{"formula": "amorphous InGaZnO4 (cooled at 3 K/ps)", "case": "Zn atom (neighbours O at 1.86, 1.87 and 2.05 Å; nearest metal Ga at 2.89 Å; 2.34 Å from the defect) at an O vacancy (charge +1; the missing O was bonded to 1 In, 1 Ga and 2 Zn; nearest metals In at 1.7 Å, Ga at 2.0 Å, Zn at 2.3 Å, Zn at 2.6 Å and Ga at 3.5 Å)", "xc": "HSE06 on r2SCAN geometries", "remark": "a learned potential made the glass; this form is never the stable one in HSE06", "atomic s spin population ρ_s in the PAW sphere [electrons]": 0.000, "p component of the local spin magnetization in the PAW sphere [electrons]": 0.002, "d contribution to the atomic spin moment inside the PAW sphere [electrons]": 0.004}